Calculated properties

- t-ZrO$_2$ (110) slab in vacuum (P42/nmc, 8 cation layers), indexed on a 3.6 × 3.6 × 5.2 Å cell, with 2 H2O taken up on each face per 26 Å² cell: r2SCAN+rVV10 (remark: not checked against measurements; sensitive to the arrangement of H) unsigned vacuum potential jump ΔV$_{vac}$ between opposite faces 0.00 eV, Δ(E$_{vac}$ − E$_{VBM}$) relative to the bare film (bulk VBM, mean of the two faces) -2.05 eV
- a free-standing (-101) film of 8 cation layers cut from monoclinic (P21/c) HfO2, with 1 HF taken up on each face per 35 Å² cell: r2SCAN on r2SCAN+rVV10 geometries (remark: not checked against measurements; sensitive to the arrangement of H) unsigned vacuum potential jump ΔV$_{vac}$ between opposite faces 0.01 eV
- a free-standing (100) film of 6 cation layers cut from monoclinic (P21/c) Hf0.5Zr0.5O2, Hf and Zr in alternate planes, with 4 H2O taken up on each face per 27 Å² cell: r2SCAN on r2SCAN+rVV10 geometries (remark: not checked against measurements; some molecules are loosely bound and turn easily; sensitive to the arrangement of H) unsigned vacuum potential jump ΔV$_{vac}$ between opposite faces 0.09 eV